DFT results

ZnCuSe2 (I-42d, #122)
functional: PBEsol with the coupling to phonons
Sommerfeld constant γ: 10.59 mJ/(mol K²)